First-principles data

Within r2SCAN+rVV10, GaCl<sub>3</sub> on an otherwise clean Co(0001) surface (adsorbed as the whole molecule, 1.19 per square nanometre) (remark: this method missed its lab check; counts from the monomer, though the vapour can be largely dimers; at best metastable, as a reacted form is lower in r2SCAN+rVV10) is found to have an E<sub>ads</sub> (negative for stable adsorption) of -2.13 eV.

CH<sub>3</sub>NCH<sub>2</sub>(ads) on TaSi<sub>2</sub>(10-12) with Si termination was studied in RPBE//rev-vdW-DF2 (remark: the same calculation in rev-vdW-DF2 missed its lab check), where its adsorption energy (negative values indicate binding) equals -0.95 eV and its formation energy relative to CH<sub>4</sub>(g), NH<sub>3</sub>(g) and H<sub>2</sub>(g) equals 2.37 eV.

AlCl₂I on the Al-terminated (001) surface of θ-phase CuAl₂ was studied in RPBE//rev-vdW-DF2 (remark: the same calculation in rev-vdW-DF2 missed its lab check), where its adsorption energy (negative values indicate binding) equals -1.23 eV and its ΔE<sub>f</sub> [Al(s), HCl(g), HI(g), H<sub>2</sub>(g) reference] equals -4.04 eV.

SiH2I2 adsorbed on bare α-quartz SiO2(0001), closed by siloxane bridges (coverage 0.70 per nm², intact) was studied in r2SCAN+rVV10 (remark: not checked against measurements), where its E<sub>ads</sub> (negative for stable adsorption) equals -0.31 eV.